We ran r²SCAN on Tb3As2S [Immm, #71] and found that its λ⟨ω²⟩ (r2SCAN) is 88 meV² and its r2SCAN logarithmically averaged phonon energy ħω_log is 16.5 meV. We ran r²SCAN on Mg2IrH2 [Cmmm] and found that its λ⟨ω²⟩ (r2SCAN) is 1009 meV² and its r2SCAN logarithmically averaged phonon energy ħω_log is 30.7 meV. When Na2PdH5 [P4/mmm] is calculated with r²SCAN, the λ⟨ω²⟩ (r2SCAN) is 3233 meV² and the r2SCAN logarithmically averaged phonon energy ħω_log is 73.8 meV. We ran r²SCAN on hexagonal antiperovskite NaBa3N and found that its λ⟨ω²⟩ (r2SCAN) is 48 meV² and its r2SCAN logarithmically averaged phonon energy ħω_log is 6.3 meV. We ran r²SCAN on Cu2P [Fm-3m, #225] and found that its λ⟨ω²⟩ (r2SCAN) is 178 meV² and its ω_log is 19.1 meV. When RhAuZn2 [P4/mmm, #123] is calculated with r²SCAN, the λ⟨ω²⟩ (r2SCAN) is 37 meV² and the r2SCAN logarithmically averaged phonon energy ħω_log is 13.1 meV.